Simulation summary

* C20H24F6N6O2Si (P-1): r²SCAN+rVV10 volume 8.7 Å³ per atom
* TiPd5Cu2 (Pbam): r2SCAN volume 14.1 Å³ per atom
* BaIrAl2 (R-3m): r2SCAN volume 24.5 Å³ per atom
* LaMnGa3 (Pm-3m): r2SCAN volume 20.4 Å³ per atom